Computed values

| formula | case | theory | remark | result |
|---|---|---|---|---|
| O2 on Cl- and NH-terminated β-Si3N4(0001) (6.0 and 6.0 per nm², respectively) | coverage 0.67 per nm², intact | HSE06-D3//r2SCAN+rVV10 | not checked against measurements | E_ads (negative for stable adsorption) -0.08 eV |
| (CH3)3CNH2 adsorbed on Ru(0001) precovered with 5.9 Cl per nm² | 1.02 nm² cell | r2SCAN+rVV10//rev-vdW-DF2 | the same calculation in rev-vdW-DF2 missed its lab check on clean surfaces | adsorption energy (negative values indicate binding) -1.49 eV; change in adsorption energy relative to the clean surface (positive = weaker binding) 0.16 eV |
| CHCOH on Ir(100) | - | rev-vdW-DF2 | this method missed its lab check | adsorption energy (negative values indicate binding) -4.39 eV; energy of formation from CH4(g), H2O(g) and H2(g) 1.11 eV |
| atomic Cl adsorbed on Si-terminated IrSi(011) (axes b < a < c) precovered with 7.6 Cl per nm² | 1.57 nm² cell | r2SCAN+rVV10//rev-vdW-DF2 | the same calculation in rev-vdW-DF2 missed its lab check on clean surfaces; the layer rearranges into a higher form than its reference, and a lower one may exist | adsorption energy (negative values indicate binding) -2.53 eV; change in adsorption energy relative to the clean surface (positive = weaker binding) 1.27 eV |
| SiH(NMe2)3 adsorbed on 4H-SiC(0001), with one H on each top Si atom | coverage 1.02 per nm², intact | r2SCAN+rVV10 | not checked against measurements | E_ads (negative for stable adsorption) -0.46 eV |
| PH3/zb-ZnS(110) (clean) | coverage 0.82 per nm², intact | HSE06-D3//r2SCAN+rVV10 | the same calculation in r2SCAN+rVV10 missed its lab check | E_ads (negative for stable adsorption) -0.88 eV |
| AlI3 on Al/Sc-terminated Al3Sc(111) in the presence of preadsorbed iodine (5.2 × 10¹⁴ atoms/cm²) | 1.16 nm² cell | RPBE//rev-vdW-DF2 | the same calculation in rev-vdW-DF2 missed its lab check on clean surfaces; an adsorbed state may be short-lived | adsorption energy (negative values indicate binding) 1.14 eV; change in adsorption energy relative to the clean surface (positive = weaker binding) 2.42 eV |
| BCl3 on Ge(100)-(2×1) bearing a SH–H pair on every dimer in the same-side (non-alternating) arrangement along the row | coverage 0.78 per nm², intact | ωB97M-V//r2SCAN+rVV10 | not checked against measurements | E_ads (negative for stable adsorption) -0.74 eV |
| Ti(C6H6)2* on Si-terminated C54-TiSi2(111) precovered by H* at 13.2 nm⁻² | 1.82 nm² cell | optB88-vdW//rev-vdW-DF2 | the same calculation in rev-vdW-DF2 missed its lab check on clean surfaces; the surface itself rearranges; the layer rearranges into a lower form than its reference; the layer has a lower arrangement that the search missed; the search may have missed a lower arrangement of the layer; may include a further rebuilding of the surface | adsorption energy (negative values indicate binding) -0.94 eV |
| adsorbed BCl3 on clean NiO(100) | coverage 0.73 per nm², intact | RPBE-D3//r2SCAN+rVV10 | not checked against measurements; no Hubbard U | E_ads (negative for stable adsorption) -1.94 eV |
| O3 adsorbed on Co(0001), with a full layer of H in fcc hollows | coverage 1.19 per nm², intact | r2SCAN+rVV10 | not checked against measurements; at best metastable, as a reacted form is lower in r2SCAN+rVV10 | E_ads (negative for stable adsorption) -1.42 eV |
| SiH3Cl on Si-terminated Mo3Si(110) with 17.7 Mo atoms per nm² preadsorbed | 1.35 nm² cell | r2SCAN+rVV10//rev-vdW-DF2 | the same calculation in rev-vdW-DF2 missed its lab check on clean surfaces; an adsorbed state may be short-lived; it may split as it lands | adsorption energy (negative values indicate binding) -0.96 eV |
| Al(CH3)2Cl adsorbed on Al-terminated NiAl(100) | - | RPBE//rev-vdW-DF2 | the same calculation in rev-vdW-DF2 missed its lab check | adsorption energy (negative values indicate binding) -1.07 eV; energy of formation from Al(s), CH4(g), HCl(g) and H2(g) -0.82 eV |
| C2H2 on the Al/Cu-terminated (101) facet of the θ phase of CuAl2 | - | r2SCAN+rVV10//rev-vdW-DF2 | the same calculation in rev-vdW-DF2 missed its lab check | adsorption energy (negative values indicate binding) -2.24 eV; ΔE_form (ref. CH4(g) and H2(g)) 2.67 eV |
| octafluorocyclobutane adsorbed on bare In0.5Ga0.5As(110) | coverage 0.69 per nm², intact | r2SCAN+rVV10 | this method missed its lab check; the alloy is an ordered stand-in | E_ads (negative for stable adsorption) -0.44 eV |
| SiHCl3 adsorbed on Si-terminated CoSi2(111) precovered with 3.4 acac per nm² | 1.49 nm² cell, acac: acetylacetonate | RPBE//rev-vdW-DF2 | the same calculation in rev-vdW-DF2 missed its lab check on clean surfaces; the layer rearranges into a lower form than its reference; the layer has a lower arrangement that the search missed | adsorption energy (negative values indicate binding) 0.20 eV |
| NH2 adsorbed on α-quartz SiO2(10-10) with 7.6 vicinal silanols per nm² | coverage 0.76 per nm², intact | r2SCAN+rVV10 | this method missed its lab check | E_ads (negative for stable adsorption) -0.57 eV |
| N2H4 on GaN(0001) where each top Ga atom carries either NH2 (three in four) or NH3 (one in four) | coverage 0.95 per nm², intact | ωB97M-V//r2SCAN+rVV10 | not checked against measurements; the slab has an unscreened polarization field | E_ads (negative for stable adsorption) -0.41 eV |
| PH3 adsorbed on hydroxylated α-Al2O3(0001), with 5.1 terminal OH and 5.1 bridging OH per nm² | coverage 0.73 per nm², intact | HSE06-D3//r2SCAN+rVV10 | not checked against measurements | E_ads (negative for stable adsorption) -0.47 eV |
| RhCl3 on Al/Rh-terminated RhAl(110) in the presence of preadsorbed hydrogen (11.9 × 10¹⁴ atoms/cm²) | 1.01 nm² cell | optB88-vdW//rev-vdW-DF2 | the same calculation in rev-vdW-DF2 missed its lab check on clean surfaces; it may split as it lands | adsorption energy (negative values indicate binding) -4.61 eV |
| In(acac)3 adsorbed on hydroxylated bixbyite In2O3(111), with 3.4 bridging OH per nm² | coverage 0.56 per nm², intact | RPBE-D3//r2SCAN+rVV10 | not checked against measurements; partly dissociated, with a bond stretched by over 18%; a bond of the surface opens | E_ads (negative for stable adsorption) -1.30 eV |
| CF4 + chlorinated monoclinic HfO2(-111) system with 2.3 terminal and 6.9 bridging Cl per nm² | coverage 0.76 per nm², intact | RPBE-D3//r2SCAN+rVV10 | not checked against measurements | E_ads (negative for stable adsorption) -0.12 eV |
| ZnEt2 adsorbed on GaAs(110), with one OH on each top Ga and one H on each top As | coverage 0.74 per nm², intact | rev-vdW-DF2//r2SCAN+rVV10 | not checked against measurements; the surface is metastable, as it has a lower form | E_ads (negative for stable adsorption) -0.65 eV |
| Pt(111) with adsorbed TaCl5 and no other surface species or termination layer | coverage 0.94 per nm², intact | rev-vdW-DF2 | the same calculation in r2SCAN+rVV10 missed its lab check | E_ads (negative for stable adsorption) -1.81 eV |